r2SCAN on HSE06 geometries gives interstitial Co in wurtzite gallium nitride (charge +1, spin 1, about C3v symmetry, nucleus: Ga with 4 N at 1.86 to 2.06 Å and 1 Co at 2.26 Å, 2.26 Å from the atom with the most spin, mean of 3 alike) a ⁶⁹Ga quadrupole coupling constant of -47.9 MHz and a Voronoi atomic spin population ρ of -0.006 electrons.

PBEsol with spin-orbit coupling predicts that α-In₂Se₃-like monolayer Ga₂Se₃ (relaxed from an initially polar configuration at a biaxial strain of -2%, lower cations in fourfold and upper cations in sixfold coordination) (remark: not checked against measurements) has a valence band edge relative to the vacuum level above the top surface (at 0.28 of the distance from Γ to M) of -5.823 eV and a lowest conduction-band energy referred to the vacuum above (at 0.96 of the way from the zone centre to M) of -4.834 eV.

r2SCAN on r2SCAN+rVV10 geometries gives a surface O atom (bonded to 3 Zn, and to Mo of the adsorbate; 0.1 Å above the adsorbate-free surface's top heavy atom; O-Zn 2.00 to 2.10 Å, O-adsorbate Mo 2.10 Å) beside the adsorbed product of the step MoO2Cl2 → MoO2Cl* + Cl* on clean wurtzite ZnO(101̄0) (adsorbed at a surface density of 0.75 × 10¹⁴ per cm²) (remark: the product may have lower forms) a ground-state Bader charge of O of -1.24 e and a Bader charge of O with the core hole (hole charge included) of -0.81 e.

PBE0-D3(BJ)//ωB97X-D3(BJ) gives the reaction GeH(GeH₃)(g) + e⁻ → GeH(g) + GeH₃⁻(g) (remark: not checked against measurements) a thermochemical threshold at 0 K of 0.76 eV.

scalar-relativistic PBE0 gives a single gas-phase pair of neutral Mg and Rh atoms (lowest state identified, atoms colliding head-on, vs. initial relative kinetic energy) (remark: not checked against measurements) a r_min(E = 1 eV) of 1.819 angstrom, a r_min(E = 3 eV) of 1.695 angstrom, a r_min(E = 10 eV) of 1.480 angstrom, a r_min(E = 30 eV) of 1.238 angstrom, a r_min(E = 100 eV) of 0.976 angstrom and a r_min(E = 300 eV) of 0.735 angstrom.

optB88-vdW//rev-vdW-DF2 gives the surface reaction CH₂CHCH(CH₂)O(ads) + O(ads) → CH₂CH(O)CHCH(ads) + OH(ads) on Ir(111) (remark: the same calculation in rev-vdW-DF2 missed its lab check) an E_TS − E_IS, with the reactants adsorbed separately as the initial state of 1.45 eV.

PBE0-D3(BJ)//ωB97X-D3(BJ) gives the electron-induced loss of a singly charged chlorine cation from gas-phase SiClBr₂ leaving neutral SiBr₂ and 2 free electrons (remark: not checked against measurements) a thermochemical threshold at 0 K of 15.98 eV.

HSE06-D3(BJ)//r2SCAN+rVV10 gives the reaction Y* + 3 F* + 2 HCl(g) → Y vacancy + YFCl2(g) + 2 HF(g) at a top Y atom (originally bonded to 3 O and 3 F) on fluorinated bixbyite Y₂O₃(111) with 3.1 F/nm² (1.94 nm² slab cell) (remark: r2SCAN+rVV10 missed its lab check on which materials etch) a net reaction energy per atom removed of 8.47 eV.

HSE06 on r2SCAN+rVV10 geometries predicts that monoclinic (P21/c) ZrO2 with Y on 6.25% of the cation sites and Ta on 6.25% of the cation sites (clamped to the polar phase's (001) plane at 0% biaxial strain, in its own lowest orientation, one quasi-random Zr28Y2Ta2O64 cell) (remark: not checked against measurements) has a ΔE relative to the polar Pca2_1 film of -47.4 meV per formula unit.

rev-vdW-DF2 gives a single Ru atom adsorbed on the bare (1̄11) surface of monoclinic ZrO₂ (no chemical reaction with the support) (remark: the same calculation in r2SCAN+rVV10 missed its lab check; rests on an intact structure that is metastable against reacting with the surface) an energy released on adsorbing a free atom from vacuum (positive if exothermic) of 3.14 eV.

LAK + Landauer transport predicts that Ag solute at the Σ9 (114)[11̄0] STGB in bcc Mo (on Mo sites, solute coverage 4.75 atoms/nm²) (remark: the same calculation in r2SCAN missed its lab check on pure metals' clean boundaries; may not be converged) has a Δγ_GB (specific resistance change from the clean GB) of 0.228 fΩ m², an area-specific resistance of 1.19 fΩ m², an average probability of electron reflection of 58.5 % and an area-normalised Landauer conductance, G/A of 0.4926 ×10¹⁵ S/m².

PBEsol on rescaled r2SCAN geometries gives interstitial H in Ta2AlC in P63/mmc (most stable site, H taken from H2 gas) (remark: not checked against measurements) a heat of solution without zero-point correction of 0.18 eV and an energy of dissolution (r2SCAN ZPVE included) of 0.22 eV.